Computed values

Compound  Symmetry  Case  Functional  Remark  Lowest eigenvalue of the saddle-point elastic dipole tensor relative to the orientation-averaged ground state (positive for lattice expansion) [eV]  Middle principal value of the elastic dipole difference between the transition state and the orientational average of the ground state, positive for expansion [eV]  Highest principal value of the activation elastic dipole tensor (saddle point minus orientation-averaged ground state, positive for expansion) [eV]
α-Al2O3  R-3c  Pt migration by the interstitial mechanism, path: the lowest for long-range travel, charge 0  r2SCAN  depends on the cell's size; a rival form or path lies close; not checked against measurements  -5.5  -2.7  5.1